Calculated properties

crystal & space group & case & theory & theoretical band gap [eV] \\
\hline
ordered PbS0.2Se0.6Te0.2(100) slab & I4mm & 4.3 Å film & HSE06 & 2.10 \\
Sc3CoRh2Pt6 & C2/m & - & HSE06 & 0.00 \\
InGa3Al2N6(10-10) slab & P31m & 14.5 Å film & r²SCAN+rVV10 & 2.30 \\
K5AuCl4(010) slab & C2/m & 8.9 Å film & HSE06 & 3.80 \\
YRhGa & Pnma & (010) surface, 8.5 Å film & HISS & 0.00 \\
Ta4Mo & - & (100)-oriented film, about 11 Å thick ({210} on the underlying cubic axes), with Zr for the outermost Ta & HSE06 & 0.00 \\
gamma-CuTi-type TiAg(101) slab & - & 13.5 Å film & LDA & 0.00 \\
Hf5Pd3 & P4/mmm & (110) surface, 4.6 Å film & HSE06 & 0.00 \\